Calculated properties

DFT-HSE06 predicts that F_O–Al_Hf in o-HfO2 [Pca2_1, no. 29] (charge +1, spin 1/2, on the O site with 3 Hf at a mean 2.10 Å, about C1 symmetry, nucleus: O with 1 Al at 1.98 Å, 2 Hf at 2.08 to 2.25 Å and 1 O at 2.26 Å, 2.26 Å from the atom with the most spin) (remark: a lower, rearranged state exists; the electron may be partly the host's own) has a smallest-magnitude principal value of the ¹⁷O hyperfine tensor of -8.63 MHz, an intermediate-magnitude principal value of the ¹⁷O hyperfine tensor of -9.56 MHz, a principal component of A(¹⁷O) with the largest absolute value of -150 MHz and a core-polarization contribution to the ¹⁷O isotropic hyperfine coupling constant of 39.9 MHz. DFT-HSE06 gives H_i–La_Hf in zircon-type HfSiO4 (charge +2, spin 1, about C1 symmetry, nucleus: Si with 4 O at 1.60 to 1.65 Å, 1.65 Å from the atom with the most spin) (remark: the defect's images may have set the spin's place; the isotropic part lacks core polarization) a ²⁹Si Fermi contact term of 12.3 MHz and an anisotropic ²⁹Si hyperfine constant b (A∥ = a + 2b) of -0.47 MHz.